Computed values

ZnLuPO (space group R-3m, rhombohedral), -1.2% strain applied along the [0001] axis
functional: MACE-MPA-0 (machine-learned potential)
ΔE vs. the undeformed cell: 1.217 meV per atom
longitudinal stress in uniaxial tension (+) or compression (−): -2.037 GPa

Hg5STe4 (space group Imm2), +3% biaxial strain in the (010) plane
functional: GGA-PBEsol
ΔE vs. the undeformed cell: 12.48 meV per atom
half-trace of the in-plane stress tensor (compression negative): 2.010 GPa

Na3GaI4 (space group I4/mmm), +1.5% uniaxial strain along [110]
functional: PET-OMat-S (machine-learned potential)
ΔE vs. the undeformed cell: 0.462 meV per atom
longitudinal stress in uniaxial tension (+) or compression (−): 0.274 GPa

intermetallic PtZn7 (space group Fm-3m, cubic), under biaxial strain of +1.5% in the (110) plane
functional: WC
remark: doubtful: the k-mesh, or the interpolation on it, may be too coarse
ΔE vs. the undeformed cell: 3.195 meV per atom
half-trace of the in-plane stress tensor (compression negative): 3.002 GPa